Ca2RuRhN2 (Pmmm, No. 47) / r²SCAN / DOS near E_F (about ±0.4 eV) 0.461 states/eV per atom / maximum phonon frequency at Γ (simulation cell) 817.9 1/cm
NbVRh4Sn2 (Cmmm, No. 65) / LDA (remark: not the ground state) / DOS near E_F (about ±0.4 eV) 0.801 states/eV per atom / spin polarization near the Fermi level 35.05 % / largest atomic spin magnetic moment 1.436 μB
NaFeS2 (C2/m, No. 12) / PBEsol (remark: not the ground state; doubtful) / DOS near E_F (about ±0.4 eV) 0.602 states/eV per atom / G_VRH 15.61 GPa / aggregate Young's modulus Y (VRH) 40.78 GPa / maximum phonon frequency at Γ (simulation cell) 470.6 1/cm / ν_VRH 0.306 / longitudinal sound speed in the polycrystalline material 4.153 km s⁻¹
In5N2PSb2 (Imm2, No. 44) / WC / DOS near E_F (about ±0.4 eV) 0.168 states/eV per atom
TaNbPt2S6Se2 (Cm) / SCAN+rVV10 / DOS near E_F (about ±0.4 eV) 0.327 states/eV per atom / E_mix (ref. NbPtS3Se and TaPtS3Se, both Pm) -0.119 meV atom⁻¹
Pb5SnS5Te (P3m1, No. 156), -3% biaxial strain in the (11-20) plane / r2SCAN+rVV10 / DOS near E_F (about ±0.4 eV) 0.056 states/eV per atom
NbPd3 (Fmmm) / r2SCAN+rVV10 / DOS near E_F (about ±0.4 eV) 0.474 states/eV per atom
ordered TiSi0.5Ge0.5 (Pm, No. 6) / HSE12s / DOS near E_F (about ±0.4 eV) 0.344 states/eV per atom / E_mix (ref. TiSi and TiGe, both Cmcm) 11.86 meV atom⁻¹
TaW2MoSi8 (Cmmm) / LDA / DOS near E_F (about ±0.4 eV) 0.203 states/eV per atom
half-Heusler MgCuSb / r²SCAN / DOS near E_F (about ±0.4 eV) 0.095 states/eV per atom
Ti5VC6 (P-3m1, No. 164) / LDA / DOS near E_F (about ±0.4 eV) 0.246 states/eV per atom
TiTa3V2N6 (R32, No. 155), on the lattice of TiTa3Nb2N6 / PBEsol / DOS near E_F (about ±0.4 eV) 0.385 states/eV per atom
ordered CaCdSi0.25Ge0.75 (I4mm, No. 107) / BEEF-vdW (remark: doubtful) / DOS near E_F (about ±0.4 eV) 0.231 states/eV per atom
TaV3Ga4 (Cm) / r2SCAN+rVV10+SOC / DOS near E_F (about ±0.4 eV) 0.510 states/eV per atom
ZrNbN2 (P-6, No. 174) / HSE06 / DOS near E_F (about ±0.4 eV) 0.320 states/eV per atom
B2 ruthenium monosilicide / r2SCAN+rVV10 / DOS near E_F (about ±0.4 eV) 0.134 states/eV per atom
MnCoAl4 (P4/mmm) / PBEsol+SOC / DOS near E_F (about ±0.4 eV) 0.493 states/eV per atom / largest atomic spin magnetic moment 0.867 μB / maximum magnitude of the site-projected orbital moment 0.032 μB
PtPd2Ga (Fmmm, No. 69) / LDA / DOS near E_F (about ±0.4 eV) 0.596 states/eV per atom
half-Heusler MgPtSb (F-43m, No. 216) / MN12-SX / DOS near E_F (about ±0.4 eV) 0.329 states/eV per atom
BaRhGe3 (Fmm2, No. 42) / HSE06 / DOS near E_F (about ±0.4 eV) 0.354 states/eV per atom
Eu3Mg2Cu2P4 (P-3m1, No. 164) / r²SCAN / DOS near E_F (about ±0.4 eV) 1.614 states/eV per atom / spin polarization near the Fermi level 98.57 % / G_VRH 50.08 GPa / aggregate Young's modulus Y (VRH) 120.8 GPa / C11 145.7 GPa / C12 38.68 GPa
Pd6Au2Mg3Cd (I4mm) / HSE06 / DOS near E_F (about ±0.4 eV) 0.236 states/eV per atom
MgInGa4S8 (F-43m), -3% uniaxial strain along [111] / LAK / DOS near E_F (about ±0.4 eV) 0.177 states/eV per atom
WN (P63mc) / r2SCAN+SOC / DOS near E_F (about ±0.4 eV) 0.353 states/eV per atom
CrWSi4 (F222, No. 22) / LAK / DOS near E_F (about ±0.4 eV) 0.260 states/eV per atom
Ti2AlC (R3m) / optB86b-vdW / DOS near E_F (about ±0.4 eV) 0.443 states/eV per atom
Ni2MnCu (C2/c, No. 15) / LDA (remark: not the ground state) / DOS near E_F (about ±0.4 eV) 1.141 states/eV per atom / spin polarization near the Fermi level -10.76 % / largest atomic spin magnetic moment 3.126 μB
Ti4C (Pm-3m) / r²SCAN / DOS near E_F (about ±0.4 eV) 1.353 states/eV per atom / maximum phonon frequency at Γ (simulation cell) 603.6 1/cm
ordered BaAu2Al0.5Ga0.5Ge (C222, No. 21) / HSE06 / DOS near E_F (about ±0.4 eV) 0.385 states/eV per atom / E_mix (ref. BaAu2GaGe and BaAu2AlGe, both I-4m2) -1.120 meV atom⁻¹
Hf5NbPd2 (I4/mmm, No. 139) / PBEsol / DOS near E_F (about ±0.4 eV) 0.832 states/eV per atom / G_VRH 49.74 GPa / aggregate Young's modulus Y (VRH) 133.8 GPa / maximum phonon frequency at Γ (simulation cell) 196.3 1/cm / ν_VRH 0.345 / longitudinal sound speed in the polycrystalline material 3.998 km s⁻¹
In6SbPTe4 (C2/m, No. 12) / HSEsol / DOS near E_F (about ±0.4 eV) 0.251 states/eV per atom
Ti2Cr2CN (Imma, No. 74) / SCAN+rVV10 / DOS near E_F (about ±0.4 eV) 0.442 states/eV per atom / E_mix (ref. TiCrN and TiCrC, both P4/nmm) -7.878 meV atom⁻¹